First-principles data

## PdCuAg2F6 (space group P21/c)
r2SCAN+U results
average volume per atom: 13 Å³ per atom

## CaIn2S4 (space group Imma)
r²SCAN results
electron effective mass along a: 0.14 mₑ
conduction-band effective mass along c: 0.17 mₑ
electron effective mass along the b axis: 0.19 mₑ

## CaPd3Ga2 (space group P6/mmm)
r²SCAN results
density of states at the Fermi energy: 0.21 per eV per atom

## ZnNb4C2S (space group P-6m2)
r²SCAN results
average Bader volume per Nb atom: 13.1 Å^3
average Bader volume per Zn atom: 19.5 Å^3
average Bader volume per C atom: 11.5 Å^3
average Bader volume per S atom: 17.9 Å^3

## Ti2Zr (space group Cmcm)
r²SCAN results
free-carrier plasma frequency: 3.42 eV
v_F,rms: 2.72 ×10⁵ m/s
figure of merit ρ_0λ: 13.6 ×10⁻¹⁶ Ω m²
ω_p,min: 2.33 eV
ω_p,max: 4.01 eV
ρ_0λ along the best axis: 10.6 ×10⁻¹⁶ Ω m²

## ordered V3Sn0.5Si0.5 (space group Pm-3)
r2SCAN + spin-orbit coupling results
local orbital moment on V for spin quantisation along the a axis: -0.003 Bohr magnetons

## AlScPo3 (space group Ama2)
r2SCAN+rVV10 results
density of states at the Fermi level with spin-orbit coupling: 0.07 per eV per atom

## VBiCaO5 (space group Pbca)
HSE06 results
computed direct band gap: 4.68 eV
computed band gap including spin-orbit coupling: 4.38 eV
computed smallest same-k valence-to-conduction gap with SOC: 4.43 eV

## NiScS2 (space group P3m1)
r²SCAN results
magnetic moment per atom: 0.2 μ_B/atom

## LaPt5Si3 (space group Cmcm)
r²SCAN results
imaginary part of the dielectric constant due to interband transitions at 0.5 eV: 35
imaginary part of the dielectric constant due to interband transitions at 0.75 eV: 31
imaginary part of the dielectric constant due to interband transitions at 1 eV: 28
imaginary part of the dielectric constant due to interband transitions at 1.25 eV: 26
imaginary part of the dielectric constant due to interband transitions at 1.5 eV: 22
imaginary part of the dielectric constant due to interband transitions at 2 eV: 18

## Na3LiBe2H8 (space group P-3m1)
r²SCAN results
magnitude of the Be quadrupole coupling constant: 0.363 MHz
max. NQR freq. (Be): 0.182 MHz

## AuPd5Ba8 (space group I-4)
r²SCAN results
average Bader volume per Ba atom: 30.2 Å^3
average Bader volume per Pd atom: 39.3 Å^3
average Bader volume per Au atom: 41.3 Å^3